AlSiSb in P-3m1 by BLYP -> density of states within about 0.2 eV of the Fermi level 0.061 states/eV per atom
NbCo2NiSi5 in P3m1, +1.5% uniaxial strain along [1-100] by DFT-HSE06 -> density of states within about 0.2 eV of the Fermi level 0.156 states/eV per atom
HfFeRhAl in F-43m by DFT (LDA) -> density of states within about 0.2 eV of the Fermi level 0.096 states/eV per atom
Mn2Sc in Fd-3m, lattice fixed to that of ScOs2 by DFT-r2SCAN -> density of states within about 0.2 eV of the Fermi level 1.456 states/eV per atom, spin polarisation near the Fermi level -70.93 %, largest spin moment on one atom 3.476 μB
ordered Hf0.5Ti0.5Si0.5Ge0.5 in P21/m, (001)-plane biaxial strain: +2.4%, cell clamped out of plane by DFT-PBEsol -> density of states within about 0.2 eV of the Fermi level 0.400 states/eV per atom, energy relative to the unstrained cell 18.98 meV/atom, mean in-plane stress, positive in tension 7.504 GPa
Co3Ga2Al2 in R-3m by SOGGA -> density of states within about 0.2 eV of the Fermi level 0.706 states/eV per atom
CoRh in Pnma by DFT-HSE06 -> density of states within about 0.2 eV of the Fermi level 0.510 states/eV per atom, spin polarisation near the Fermi level -59.21 %, largest spin moment on one atom 2.323 μB
Zn2Ir2La in I4/mmm by SOGGA -> density of states within about 0.2 eV of the Fermi level 0.456 states/eV per atom
La2Ni3MnPb4 in P-4m2 by DFT (LDA) (remark: not the ground state) -> density of states within about 0.2 eV of the Fermi level 0.723 states/eV per atom, largest spin moment on one atom 3.424 μB
platinum in R-3m, biaxially strained by -1% in the (0001) plane by DFT-HSE06 -> density of states within about 0.2 eV of the Fermi level 1.040 states/eV per atom, mean Fermi velocity 6.168 10⁵ m/s, energy relative to the unstrained cell 4.610 meV/atom, mean in-plane stress, positive in tension -5.260 GPa
Co2CaGe2 in I4/mmm, lattice fixed to that of CaCo2Sn2 by HISS (remark: doubtful: a control may not isolate what it is meant to, or may not be quite as described) -> density of states within about 0.2 eV of the Fermi level 0.328 states/eV per atom
TiMo4Ru in C2/m by DFT (LDA) -> density of states within about 0.2 eV of the Fermi level 0.799 states/eV per atom
Ba4Fe in Pm-3m by DFT-PBEsol -> density of states within about 0.2 eV of the Fermi level 1.315 states/eV per atom, spin polarisation near the Fermi level -33.77 %, shear modulus (Hill average) 9.16 GPa, Young's modulus (Hill average) 20.00 GPa, elastic constant C11 20.51 GPa, elastic constant C12 1.97 GPa
Au3Mn in I4/mmm by MS-B86bl (remark: not the ground state) -> density of states within about 0.2 eV of the Fermi level 0.379 states/eV per atom, spin polarisation near the Fermi level -18.23 %, largest spin moment on one atom 4.230 μB
Zn5Ag in P4/mmm by PBEsol+D3(BJ) -> density of states within about 0.2 eV of the Fermi level 0.272 states/eV per atom
Ba2SbGeAs in P21/m, on the lattice of Ba2SbSnAs by DFT-HSE06 (remark: doubtful) -> density of states within about 0.2 eV of the Fermi level 0.062 states/eV per atom
Bi2MgN in P63/mmc by DFT-HSE06 (remark: doubtful) -> density of states within about 0.2 eV of the Fermi level 0.442 states/eV per atom
AlHf3P in Cmcm by DFT-HSE06 -> density of states within about 0.2 eV of the Fermi level 0.507 states/eV per atom
ZrPdGe in P63mc by OFR2 -> density of states within about 0.2 eV of the Fermi level 0.280 states/eV per atom, energy relative to the Pnma structure 80.95 meV/atom
Pd2HfGe2 in I4/mmm, on the lattice of Co2HfGe2 by rVV10 -> density of states within about 0.2 eV of the Fermi level 0.484 states/eV per atom
CoAu2Nb in P4/mmm by DFT-HSE06 (remark: doubtful: the cell isn't fully relaxed) -> density of states within about 0.2 eV of the Fermi level 0.601 states/eV per atom, spin polarisation near the Fermi level 15.61 %, largest spin moment on one atom 2.477 μB
MgSc2Ir in P4/mmm, +1% biaxial strain in the (110) plane by LDA (VWN) -> density of states within about 0.2 eV of the Fermi level 0.652 states/eV per atom, mean Fermi velocity 3.788 10⁵ m/s
Al4CuNi2 in R-3m by SOGGA -> density of states within about 0.2 eV of the Fermi level 0.473 states/eV per atom
L12 AgPt3, uniaxial strain ∥ [110]: +1% by DFT (LDA) (remark: doubtful) -> density of states within about 0.2 eV of the Fermi level 0.953 states/eV per atom
Ti2PdNi3Al2 in P3m1, +1% uniaxial strain along [1-100] by vdW-DF2 -> density of states within about 0.2 eV of the Fermi level 0.756 states/eV per atom
ordered InGaS0.5Se2.5 in P-3m1 by BEEF-vdW (remark: doubtful: the average over energy may be far from the value at the Fermi level itself, and can even change the other way) -> density of states within about 0.2 eV of the Fermi level 0.311 states/eV per atom
FeI3 in P63/mcm, on the lattice of RuI3 by rMS-RPBEl (remark: doubtful) -> density of states within about 0.2 eV of the Fermi level 0.745 states/eV per atom
BiSc4S3 in I4/mmm, uniaxial strain ∥ [110]: +1% by DFT-PBEsol -> density of states within about 0.2 eV of the Fermi level 0.472 states/eV per atom, energy relative to the unstrained cell 0.515 meV/atom, uniaxial stress, positive in tension 0.925 GPa
FeRuSrP2 in I-4m2 by HSEsol -> density of states within about 0.2 eV of the Fermi level 0.271 states/eV per atom
Bi2BaSe6 in P-31m by DFT-r2SCAN (remark: doubtful) -> density of states within about 0.2 eV of the Fermi level 0.337 states/eV per atom
TaHfCSi in R3m by DFT-PBEsol -> density of states within about 0.2 eV of the Fermi level 0.564 states/eV per atom, mean Fermi velocity 4.405 10⁵ m/s
Ti2Mo2AgCu3 in P4mm by DFT-r2SCAN -> density of states within about 0.2 eV of the Fermi level 0.983 states/eV per atom